DFT results

According to r²SCAN ΔSCF on HSE06 geometries, a C atom (bonded to 1 H at 1.10 Å and 3 Si at 1.90 to 2.15 Å; 2.2 Å from the defect's centre; 0.9 Å into the amorphous SiO2 from the interface at the Si face (0001) of 4H-SiC) at an O vacancy (charge +1; spin moment 1 μB; 2.0 Å into the amorphous SiO2 from the interface at the Si face (0001) of 4H-SiC) in a stack of nitrided SiO2 film on the polar 4H-SiC surfaces (remark: atoms' shifts narrowly missed their lab check; one small model of the interface; the mean of any spin-split line; atoms move off their sites; the carrier is trapped on other atoms nearby; includes this model's interface dipole) has a ΔEB(C 1s) relative to the mean EB inside the 4H-SiC without the defect of 0.84 eV. According to r²SCAN ΔSCF on r²SCAN+rVV10 geometries, a C atom (in C3H11AlNO3; bonded to 3 H and N; one of 3 alike) of the adsorbed product of the step O-AlH2(NMe3)* + O3 → O-AlH(NMe3)(OOOH)* (earlier: AlH3(NMe3) binds at O-H and loses H as H2) on OH-terminated α-cristobalite SiO2(101) bearing 4.9 single Si–OH groups per square nanometer (coverage 0.61 per nm²) (remark: not checked against measurements; the product may have lower forms) has a core-level C 1s binding-energy shift (relative to C bonded to 3 H and N in gaseous AlH3(NMe3)) of 0.12 eV, an initial-state part of the C 1s shift (relative to C bonded to 3 H and N in gaseous AlH3(NMe3)) of 0.74 eV and a final-state (screening) part of the C 1s shift (relative to C bonded to 3 H and N in gaseous AlH3(NMe3)) of -0.62 eV. At the HSE06 ΔSCF on r²SCAN+rVV10 geometries level, a C atom (in C9H23HfN3; bonded to H, N and C) of the adsorbed product of the step O-Hf(NEtMe)3* + O → O-Hf(NEtMe)2(NMeCHMe)* + OH (earlier: Hf(NEtMe)4 binds at O-H and loses NEtMe as HNEtMe) on hydroxylated monoclinic HfO2(-111), with 2.3 terminal OH and 2.3 bridging OH per nm² (coverage 0.76 per nm²) (remark: not checked against measurements; the product may have lower forms; about the mean of a spin-split line) shows a ΔBE(C 1s) vs. gas-phase TEMAHf (reference C bonded to 2 H, N and C) of -1.36 eV. According to PBEsol ΔSCF on r²SCAN+rVV10 geometries, a C atom (bonded to H, 2 C and Ru; one of 7 alike) of intact adsorbed Ru(EtCp)2 on Ru(0001)-p(2×2)-O (θ = 1/4, hcp sites) (coverage 0.99 per nm²) (remark: not checked against measurements; the hole is probably overscreened in this small cell) has a core-level C 1s binding-energy shift (relative to C bonded to H, 2 C and Ru in gaseous Ru(EtCp)2, a mean over 7 such atoms, after adding the adsorbate-free surface's work function) of 0.09 eV.